Sr2Al(CO3)F5 (P21/c) / DFT-r2SCAN / energy separation between the two highest valence bands 0.00 eV
Rb₂CdAsH (P2₁/m) / r2SCAN+rVV10 / energy separation between the two highest valence bands 0.00 eV